DFT results

r²SCAN predicts that MgAu2In2 [P-3m1] has a formation energy of -0.38 eV/atom.
r²SCAN+U predicts that GdBi3Fe4O12 [Pm] has a formation energy of -1.84 eV/atom.
r²SCAN+rVV10 gives Ag2HgSnTe2S2 [C2] a formation energy of -0.21 eV/atom.
r²SCAN+rVV10 gives SbAsTeSe2 [R3m] a formation energy of -0.16 eV/atom.
optB86b-vdW gives Y3C2 [P-3m1] a formation energy of -0.38 eV/atom.
r²SCAN+rVV10 gives Cd2SbAs2Cl [C2/c] a formation energy of -0.42 eV/atom.
r²SCAN gives ZnTiF6 [R-3] a formation energy of -3.29 eV/atom.
r²SCAN gives TaMo2O6 [P42/mnm] a formation energy of -2.38 eV/atom.
vdW-DF-cx gives trigonal GeSb4Te7 a formation energy of -0.12 eV/atom. Measurements on it find a formation enthalpy of -135.32 kJ/mol (layered tetradymite-like, 298 K, silver-saturated, extrapolated from 455-505 K, EMF of galvanic cells).
r²SCAN+rVV10 gives C3H5NS2 [P-1] a formation energy of -0.08 eV/atom.
r²SCAN predicts that AgAsTeO6 [P-31c] has a formation energy of -0.99 eV/atom.
BEEF-vdW predicts that Zr4Ir [I4/m] has a formation energy of -0.38 eV/atom.
r²SCAN predicts that CaMgSn2O6 [P4/mmm] has a formation energy of -1.99 eV/atom.
r²SCAN+rVV10 gives Li2ZnSnTe4 [I-4] a formation energy of -0.65 eV/atom.
r²SCAN+U gives 6H-Ba3Cr2MoO9 a formation energy of -2.74 eV/atom.
r²SCAN predicts that HfOS [P213] has a formation energy of -2.81 eV/atom.
r²SCAN gives Ti5N2 [C2/c] a formation energy of -1.22 eV/atom.
r²SCAN gives Ag3PS4 [Pmn21] a formation energy of -0.27 eV/atom.
r²SCAN predicts that TiV3 [Fm-3m] (spin-restricted) has a formation energy of 0.09 eV/atom.
HSE06 predicts that LaAs2 [P21/c] has a formation energy of -1.21 eV/atom.
r²SCAN gives Ac2Co2O3Se2 [I4/mmm] a formation energy of -2.17 eV/atom.
r²SCAN gives Cr8Rh [I4/mmm] a formation energy of 0.02 eV/atom.
r²SCAN predicts that BaMn2Ge2 [I4/mmm] has a formation energy of -0.49 eV/atom.
r²SCAN+rVV10 predicts that BeGeN2 [Pna21] has a formation energy of -0.81 eV/atom.